Computed values

Task: estimate the B3LYP-D4/C-PCM with 12 explicit outer waters result for [AsO2(C2O4)]3- (solvent: water) (trigonal pyramidal, singlet, ligand bound by 1 carboxyl O; ligand, in any protonation state: oxalate).
Answer: mean length of the As–O bonds to the ligand's carboxyl donors 2.113 Å, mean distance from arsenic to its oxo oxygen atoms 1.731 Å, number of hydrogen bonds donated to outer-sphere water molecules 0.00 and number of H-bonds accepted by the solute from the outer waters 11